When the Mn2Ir(131) surface (Cmcm, no. 63) is calculated with r2SCAN meta-GGA, the surface formation energy is 2.0 J m-2.
We ran r2SCAN meta-GGA on the luzonite-type InGa3P4(210) surface and found that its surface formation energy is 1.1 J m-2.
We ran r2SCAN meta-GGA on the (0001) surface of Be2SiO4 (R-3) and found that its surface formation energy is 1.4 J m-2.
When the (11-21) surface of Ca3Fe3SbSi2O14 (P321) is calculated with r2SCAN+U+rVV10 (remark: may be polar), the surface formation energy is 1.3 J m-2.
When the (116) surface of ThAgSn2 (I4/mmm) is calculated with r2SCAN meta-GGA, the surface formation energy is 1.0 J m-2.
We ran r2SCAN meta-GGA on the (001) surface of ThSiO4 (P21/c) and found that its surface formation energy is 0.9 J m-2.
We ran r2SCAN meta-GGA on the rock-salt NbC(100) surface and found that its surface formation energy is 1.5 J m-2. As measured, NbC (Fm-3m) has a mean surface energy of 2.35 J/m².
When the LiInSi2O6 pyroxene(100) surface is calculated with r2SCAN meta-GGA, the surface formation energy is 1.2 J m-2.
We ran r2SCAN meta-GGA on the Mg3CdTe4(100) surface (P-43m, no. 215) and found that its surface formation energy is 0.5 J m-2.
When the Li2ZnSiS4(101) surface (I-4, no. 82) is calculated with r2SCAN+rVV10, the surface formation energy is 0.7 J m-2.
When the cation-ordered wurtzite Zn3WN4(110) surface is calculated with r2SCAN meta-GGA, the surface formation energy is 1.0 J m-2.
We ran r2SCAN+rVV10 on the Ba5Bi3(10-12) surface (P63/mcm, no. 193) and found that its surface formation energy is 0.6 J m-2.
We ran r2SCAN meta-GGA on the Cu2SnBr6(0001) surface (R-3, no. 148) and found that its surface formation energy is 0.0 J m-2.
We ran r2SCAN+rVV10 on the (40-1) surface of Tl8S3Cl2 (C2/m) and found that its surface formation energy is 0.3 J m-2.
When the rhombohedral AgSbTe2(10-14) surface is calculated with r2SCAN+rVV10, the surface formation energy is 0.4 J m-2.
We ran r2SCAN meta-GGA on the AcHf2N3(01-11) surface (P-3m1, no. 164) and found that its surface formation energy is 1.2 J m-2.